Computed values

Formula	System	Method	Remark	Result
amorphous In-Zn oxide (In:Zn = 1:3)	O atom (bonded to 3 In and 1 Zn; 3.33 Å from the defect) at interstitial H (charge +1; as a hydroxyl; nearest metals Zn at 2.5 Å, Zn at 2.5 Å, Zn at 2.5 Å, Zn at 2.6 Å and Zn at 2.7 Å)	r²SCAN	such values missed their lab check; a learned potential made the glass	C_Q(¹⁷O) -2.14 MHz; EFG tensor asymmetry 0.87
Ru(0001), with a quarter layer of O in hcp hollows (2×2)	surface Ru atom (bonded to H and 9 Ru; 1.2 Å below the adsorbate-free surface's top heavy atom; one of 2 alike) beside intact adsorbed SiMe2(NMe2)2, coverage 0.99 per nm²	r2SCAN ΔSCF on r2SCAN+rVV10 geometries	its lab check passed, but had no case like this	Fermi-referenced Ru 3d5/2 XPS binding energy calibrated to a single measured peak 279.56 eV; Ru 3d5/2 relative binding energy (substrate line set to zero) -0.44 eV; Ru 3d5/2 CLS in the initial-state approximation, relative to the substrate peak -0.41 eV; final-state relaxation term in BE(Ru 3d5/2) − BE(substrate Ru 3d5/2) -0.03 eV
Ar–Cr pair (neutral atoms, isolated)	lowest-lying state found, unrestricted orbitals	scalar-relativistic r2SCAN	-	net number of unpaired spins at a separation of 0.5 Å 0.00; net number of unpaired spins at a separation of 0.6 Å 0.00; net number of unpaired spins at a separation of 0.7 Å 2; net number of unpaired spins at a separation of 0.8 Å 2; net number of unpaired spins at a separation of 0.9 Å 2; net number of unpaired spins at a separation of 1 Å 4
boron-doped Hf₀.₅Zr₀.₅O₂ in the polar Pca2_1 phase, B on 6.25% of cation sites with compensating V_O on 1.56% of O sites	unstressed, one Hf₁₅Zr₁₅B₂O₆₃ special quasi-random structure, single-domain, long axis labelled 1, positive 3 along the polarization relative to the fluorite parent phase	r²SCAN	not checked against measurements	piezoelectric coefficient e33 -1.16 C/m²; piezoelectric coefficient e31 -1.30 C/m²; piezoelectric coefficient e32 -1.21 C/m²; piezoelectric coefficient e15 -0.11 C/m²; piezoelectric coefficient e24 0.56 C/m²
Si₂₇C₁₈O₄₅H₅₄ model of organosilicate glass (SiCOH) with a methyl-to-silicon ratio of 2:3	one HF molecule, lowest-energy solute site in one amorphous cell, centred 2.61 Å from the nearest atom of the solute-free host, minimum solute–host separation r(H–O) = 1.69 Å	r2SCAN on r2SCAN+rVV10 geometries	not checked against measurements; the glass is a bond-switching model	incorporation energy relative to the isolated gas species (negative if bound) -0.42 eV
adsorbed cyclo-CCCH₂CHCHCHCHCH on the (111) surface of copper	-	rev-vdW-DF2	-	minimum bond length from adsorbed-species carbon to surface copper 2.04 angstrom; maximum C-C bond length within the adsorbate 1.54 angstrom
a-InGaZnO₄ cooled at a rate of 270 × 10¹² K/s	O atom (bonded to 1 In and 3 Ga; 2.96 Å from the defect) at interstitial H (charge -1; as H on metal; nearest metals Ga at 1.5 Å, Zn at 2.5 Å, In at 2.6 Å, Zn at 2.9 Å and In at 3.3 Å)	HSE06 on r2SCAN geometries	such values missed their lab check; a learned potential made the glass; usually not the lowest form at this charge	C_Q(¹⁷O) 3.27 MHz
Na–Au pair (neutral atoms, isolated)	lowest-energy state found, classical scattering from the repulsive branch, as a function of c.m. collision energy	scalar-relativistic Hartree-Fock	not checked against measurements	MTCS at 100 eV 3.81 Å²; MTCS at 300 eV 2.28 Å²; MTCS at 1000 eV 1.17 Å²; MTCS at 3000 eV 0.584 Å²
Si	vacancy-mediated antimony diffusion on the silicon sublattice, path: the lowest for long-range travel, charge +1	r²SCAN	a rival form or path lies close; a doubtful electronic state; this method missed its lab check	energy barrier to migration with the cell volume changed hydrostatically by -1.5% 1.003 eV; lowest migration barrier over all orientations with uniaxial stress along [110] giving +1% strain 0.997 eV
phosphosilicate glass (PSG) with P:Si = 1:8 (Si₃₂P₄O₇₄ model)	reaction P=O + NH3 → P(NH2)-OH of one molecule with one P=O bond, lowest identified by screening such bonds	PBE0-D3(BJ) on r2SCAN+rVV10 geometries	barely checked against measurements; the glass is a bond-switching model; probably about 0.2 eV too low, to judge by coupled cluster on molecules	ΔE‡ (relative to the separated gas molecule and glass) 1.14 eV
amorphous In-Zn oxide (In:Zn = 1:1)	In atom (bonded to 6 O; 3.87 Å from the defect) at an O vacancy (charge +2; the missing O was bonded to 2 In and 1 Zn; nearest metals In at 2.0 Å, In at 2.1 Å, Zn at 2.8 Å, Zn at 3.3 Å and Zn at 3.5 Å)	HSE06 on r2SCAN geometries	such values missed their lab check, which had only other elements; a learned potential made the glass	¹¹⁵In nuclear quadrupole coupling constant (C_Q) -159 MHz
rupture of the Si–O bond of SiF₃-OSi(NH₂)₃ (a model cluster for silicon oxynitride) by a water molecule with the aid of H₃PO₄ in aqueous solution	extra explicit waters: 3, etchant: 1 M, mechanism: associative	LC-ωPBE-D3(BJ)/SMD//B3LYP-D4	this method missed its lab check	free energy of the fifth transition state (hydrogen transfer) with respect to the isolated reactants at 25 °C -1.9 kJ/mol; G(fifth intermediate, adduct) − G(separated reactants) at 25 °C -8.9 kJ/mol; Gibbs free energy of TS6 (Si-O bond cleavage) relative to the separated reactants at 25 °C 2.2 kJ/mol; free energy of the product complex with respect to the isolated reactants at 25 °C -23.1 kJ/mol
asymmetric (7 5̄ 10)/(3 1̄ 22) grain boundary with a misorientation of 64° in C11b WSi₂	-	r²SCAN	a lower structure may exist	areal excess volume 0.41 angstrom; closest Si-Si approach 2.25 angstrom; min. Si-W interatomic distance, d_min 2.38 angstrom; closest W-W approach 2.98 angstrom
monoclinic ZrO₂	oxygen-site nitrogen next to an oxygen vacancy, -1 charge state, on the oxygen site with 4 zirconium neighbors between 2.15 and 2.27 Å	r²SCAN	-	Bader charge on a single Zr atom at 2.9 Å from the defect centre, the higher of 2 distinct values there 2.60 e; average net Bader charge of 2 oxygen atoms at a distance of 3.0 Å from the defect centre -1.36 e; QTAIM charge of a single O atom 3.1 Å away from the defect centre -1.35 e; Bader charge of one Zr atom 3.3 Å from the defect center (lower value of the 2 types at that distance) 2.49 e; Bader charge on a single Zr atom at 3.3 Å from the defect centre, the higher of 2 distinct values there 2.62 e; QTAIM charge of a single O atom 3.3 Å away from the defect centre -1.31 e
interface of SiO₂ on Si₀.₅Ge₀.₅(001) (strained to match Si) with a nearby Si dangling bond whose three back bonds go to Ge, O and Si	0.7 Å into the Si0.5Ge0.5 from interface 2, total charge +1, reaction: among the atoms of Si-H + H in a bond of the channel, a step that breaks Si-H and Si-H and forms Si-Si and H-H	r²SCAN	one path at one site in one model; the same calculation in HSE06 missed its lab check	ΔE = E_final − E_initial 0.42 eV
MoH₂ adsorbed on the Mo/N-terminated (001) surface of β-Mo₂N	-	RPBE//rev-vdW-DF2	the same calculation in rev-vdW-DF2 missed its lab check	formation energy referenced to solid molybdenum and H₂ gas 0.70 eV
H-covered diamond(001)-2×1	neutral P atom on C's site, periodic surface cell, 1.01 nm²	HSE06-D3(BJ)//r2SCAN+rVV10	r2SCAN+rVV10 missed its lab check; a carrier lies partly on the slab's underside; its electronic state is in doubt	segregation energy from the ninth to the second atomic layer, negative if favourable -2.16 eV; E_seg, 9th → 3rd layer, between dimer rows (negative if favorable) -1.53 eV; segregation energy to the 3rd atomic layer from the 9th, under a dimer row (negative = energetically favored) 0.30 eV; E_seg(9→4), inter-row site, negative = favourable -0.86 eV; fourth-layer segregation energy under a dimer row, referenced to the ninth layer, negative if favourable 0.49 eV; E_seg, 9th → 6th layer (negative if favorable) -0.03 eV
perovskite SrTiO3 with 1 Ba for Sr in 4 formula units	(001) film at +2% biaxial strain, space group Pm, pseudocubic axes a ≤ b	DFT-LDA	not checked against measurements; functionals give different space groups; for one orientation of the dopants; the cell is polar, so this may be a frozen ferroelectric's response; omits the quantum motion that keeps real SrTiO3 non-polar; includes local shifts around the defects	ionic contribution to the polarization based on formal charges 24.4 μC cm⁻²
amorphous Ga2O3	O atom (bonded to 3 Ga; 2.62 Å from the defect) at interstitial H (charge +1; as a hydroxyl; nearest metals Ga at 2.2 Å, Ga at 2.3 Å, Ga at 2.6 Å, Ga at 2.9 Å and Ga at 2.9 Å)	r²SCAN	not checked against measurements; a learned potential made the glass; includes a lasting rearrangement of the glass; without the cell's charged background, about 0.2 eV higher per unit of positive charge; with the core hole its sign may differ	ΔEB(O 1s, initial state) with respect to the pristine-film O average -0.22 eV; O 1s binding energy shift without final-state effects, relative to the same atom in the absence of the defect 0.20 eV
a regular Si-Si bond near the interface of Si4O5N2 on Si(001)	1.0 Å into the Si from interface 1, total charge 0, reaction: Si-Si + H2O → Si-OH + H-Si	HSE	one path at one site in one model; not checked against measurements	EIS relative to neutral site + H₂O(g) -0.19 eV; ETS − E(site⁰) − E(H₂O, gas) 1.97 eV; FS energy referenced to the separated reactants, neutral site and gas-phase H₂O 0.12 eV
transition state in the aqueous cleavage of the Si-Si bond of SiH3-SiH3 (a cluster model of silicon) by water (helped by HF)	3 further explicit waters, etchant at 1 mol/L, direct path with no adduct; at this point: Si-O forms, Si-Si breaks and 5 H transfers	ωB97M-V/SMD//B3LYP-D4	-	Si–Si(leaving group) Wiberg bond index 0.16; charge of the central Si in Knizia's intrinsic atomic orbital scheme 0.96 e; IAO partial charge of the leaving silicon atom -0.21 e; Si-O Wiberg bond order (forming bond) 0.64
cleavage of the MoCl(OH)–O bond in gas-phase MoOCl(OH)	-	ωB97M-V//ωB97X-D3(BJ)	not checked against measurements	bond dissociation energy at 0 K 6.59 eV
In-Sb hydrolysis step in acidic wet etching of InSb (modeled by the InCl₂(H₂O)-SbH₂ cluster) with aqueous H₃O⁺	hydrolytic pathway, 1 M etchant, 3 added explicit waters	r2SCAN-D4/SMD//B3LYP-D4	this method missed its lab check; the metal has fewer neighbors than in many solids, so may react far more easily than its film; the metal may hold too few waters; ωB97M-V's barriers on metals are below measured ones	largest free energy barrier at 25 °C measured from the reactants or any preceding minimum 101.3 kJ/mol; log10(k_Eyring/s⁻¹) per bond at 25 °C with 1 mol/L etchant -5.0
bare α-quartz SiO2(0001), closed by siloxane bridges	band of the symmetric C-H stretch of CH3 bonded to C (4 modes per cell) at the reacting site after the step Hf(NEtMe)4 → Hf(NEtMe)3* + NEtMe*, supercell cross-section 1.4 nm²	r2SCAN+rVV10	the product may have lower forms	average length of the bonds undergoing the stretching vibration 1.093 angstrom; longitudinal Cartesian force constant between the bonded atoms 29.7 eV/Å²
GaN	molybdenum interstitial defect, total magnetic moment 0 μB for q = +4 and 1 μB for q = +3, metastable configuration at q = +3	DD-r2SCAN	a lower electronic state was found; such values missed their lab check	Franck–Condon shift dFC in charge state +4, from the geometry of charge state +3 1.17 eV; dimensionless Huang–Rhys coupling constant S for the defect relaxing in charge state +4 from its charge +3 geometry 39; accepting-mode phonon energy ħΩ for charge state +4, along the +4/+3 configuration coordinate 27 meV; Franck–Condon shift dFC in charge state +3, from the geometry of charge state +4 1.07 eV; dimensionless Huang–Rhys coupling constant S for the defect relaxing in charge state +3 from its charge +4 geometry 40; accepting-mode phonon energy ħΩ for charge state +3, along the +4/+3 configuration coordinate 24 meV
180° domain wall on the (213̄0) plane in wurtzite BeO	kinked IDB*, kink spacing 2½ cells, migrating by kink motion, -2% biaxial strain perpendicular to the polar axis	r²SCAN	not checked against measurements	domain wall energy 263.6 mJ/m²; domain-wall migration barrier per unit area 218.3 mJ/m²; domain-to-domain polarization change, ΔP 260.1 μC cm⁻²
an isolated pair of neutral Cl and Zr atoms	lowest electronic state found, classical scattering by the repulsive part of the potential, by centre-of-mass energy	scalar-relativistic CCSD(T)	not checked against measurements; less sure, as one determinant describes the pair poorly	MTCS at 100 eV 4.10 Å²; MTCS at 300 eV 2.46 Å²; MTCS at 1000 eV 1.20 Å²; MTCS at 3000 eV 0.575 Å²
4-layer stack of H-MoTe2 in AbA CaC AcA CbC stacking	sites labeled bottom to top, uppercase for anions and lowercase for cations	r2SCAN+rVV10	not checked against measurements	average electrostatic potential at the atoms of layer 2 relative to those of layer 1 (layers numbered from the bottom) 56.1 mV; 2D electron density gained by layer 2 from layer 1 beneath it -1.66 ×10¹² cm⁻²; average electrostatic potential at the atoms of layer 3 relative to those of layer 2 (layers numbered from the bottom) 0.0 mV; 2D electron density gained by layer 3 from layer 2 beneath it 0.00 ×10¹² cm⁻²; average electrostatic potential at the atoms of layer 4 relative to those of layer 3 (layers numbered from the bottom) -56.1 mV; 2D electron density gained by layer 4 from layer 3 beneath it 1.66 ×10¹² cm⁻²
amorphous In-Ga oxide (In:Ga = 1:2)	In atom (with a share of the trapped electrons; neighbours O at 2.02, 2.12 and 2.19 Å; nearest metal Ga at 2.54 Å; 2.08 Å from the defect) at an O vacancy (charge 0; the missing O was bonded to 1 In and 2 Ga; nearest metals Ga at 1.4 Å, Ga at 2.0 Å, In at 2.1 Å, Ga at 3.4 Å and Ga at 3.4 Å)	r²SCAN	a learned potential made the glass	change in s-orbital occupation in the atomic sphere relative to the same atom in the defect-free structure 0.16
gas-phase dissociative ionization e⁻ + PtMe3(OH) → PtMe3⁺ + OH + 2 e⁻	-	CCSD(T)//ωB97X-D3(BJ)	not checked against measurements	thermodynamic energy threshold E_thr at 0 K 9.69 eV
surface reaction cyclo[C(CH₂CH₃)(SiCl)CHCHCHCH](ads) → EtCp(ads) + SiCl(ads) on Ni-terminated δ-Ni₂Si(100) (b < a < c setting)	-	r2SCAN+rVV10//rev-vdW-DF2	the same calculation in rev-vdW-DF2 missed its lab check; a lower path, on which other bonds change too, may exist	activation barrier relative to the adsorbed reactant 0.94 eV
bond scission in CNH₂* yielding CNH* + H* on Si-terminated HfSi(210) (axes chosen so that b < c < a)	-	RPBE//rev-vdW-DF2	-	activation barrier relative to the adsorbed reactant 1.19 eV